Crystal  Space group  Case  Method  Remark  Result
Ba4MgIn  P4/mmm  (110) surface, 6.0 Å film  r²SCAN+SOC  -  workfunction 2.38 eV
HfMo2N3  P6_322  -  r²SCAN  -  average volume per atom 10.6 Å^3/atom
Ni3Al2 (100) surface  Fdd2  film thickness 6.3 Å  GGA-PBEsol  doubtful: the cells may differ in a second way, such as a distortion that only some of them made, so their differences needn't come from the stated change  specific surface energy 2.11 J m⁻²
ordered Nb2W0.5Mo2.5 (110) surface  P4/mmm  film thickness 9.0 Å  r²SCAN+SOC  doubtful  electronic density of states near the Fermi level (within about 0.2 eV) 0.707 states/eV per atom
MgIn9Ga2  P4/mmm  neutral Ar in an interstitial position, simulation box of 24 atoms  GGA-PBEsol  -  largest displacement of a host atom 2.969 angstrom
Pb2As3O6Br  P2_1/m  As-site Si (site 1 of 3), sublattice concentration 1/12  GGA-PBEsol  -  ΔE_sub -1.20 eV
In2GaSb3 (001) surface  C2/m  film thickness 16.8 Å  GGA-PBEsol  -  specific surface energy 0.31 J m⁻²
RhPd5 (110) surface  P4/mmm  film thickness 7.7 Å  HSE  doubtful  electronic density of states near the Fermi level (within about 0.2 eV) 1.054 states/eV per atom